At the BEEF-vdW level, cubic AgPdTi2 (Fm-3m) (with the lattice vectors of Sc2PdAg) shows a density of states within about 0.2 eV of the Fermi energy of 1.304 states/eV per atom, an average Fermi velocity of 2.449 10⁵ m/s, a spin polarisation of the electronic states near the Fermi level of 33.91 % and a maximum local spin moment of 0.935 Bohr magnetons.
According to DFT-HSE06, cubic Ni2ZrSc (Fm-3m) has a density of states within about 0.2 eV of the Fermi energy of 0.651 states/eV per atom and an average Fermi velocity of 5.029 10⁵ m/s.
At the r2SCAN+SOC level, trigonal CuZnLaCa (P3m1) shows a density of states within about 0.2 eV of the Fermi energy of 0.738 states/eV per atom.
At the DFT-HSE06 level, trigonal SnAgAuPd2 (P3m1) (with the lattice vectors of Pd2AuInSn) shows a density of states within about 0.2 eV of the Fermi energy of 0.352 states/eV per atom.
According to r2SCAN+rVV10, rhombohedral AuNi3Ca2 (R-3m) has a density of states within about 0.2 eV of the Fermi energy of 0.805 states/eV per atom.
According to WC, rhombohedral HgGeSb2 (R-3m) (with the lattice vectors of InGeSb2) has a density of states within about 0.2 eV of the Fermi energy of 0.538 states/eV per atom and an average Fermi velocity of 9.572 10⁵ m/s.
At the BEEF-vdW level, tetragonal MoW2Si (P4_2/mmc) shows a density of states within about 0.2 eV of the Fermi energy of 0.458 states/eV per atom.
According to DFT (LDA), CrB-type YGe (Cmcm) ((001) plane strained biaxially by +1.6%, remaining dimensions unchanged) has a density of states within about 0.2 eV of the Fermi energy of 0.486 states/eV per atom, an average Fermi velocity of 4.638 10⁵ m/s, an E_strain of 6.941 meV per atom and an average in-plane stress (tensile positive) of 3.403 GPa.
According to TM, TiVInC (P63mc) has a density of states within about 0.2 eV of the Fermi energy of 0.587 states/eV per atom.
According to BLYP, cubic Ir7Rh (Fm-3m) has a density of states within about 0.2 eV of the Fermi energy of 1.139 states/eV per atom, a Voigt–Reuss–Hill shear modulus of 172.2 GPa, a modulus of elasticity (Hill average) of 429.4 GPa, an elastic stiffness coefficient c11 of 474.4 GPa, an elastic stiffness coefficient c12 of 187.4 GPa and an elastic stiffness coefficient c44 of 194.5 GPa.
At the mBEEF level, Rh5Zn (P4/mmm) (+0.8% biaxial strain in the (001) plane) shows a density of states within about 0.2 eV of the Fermi energy of 1.165 states/eV per atom, an E_strain of 1.811 meV per atom and an average in-plane stress (tensile positive) of 2.949 GPa.
According to r2SCAN+SOC, TaNb3CN (Imm2) has a density of states within about 0.2 eV of the Fermi energy of 0.727 states/eV per atom.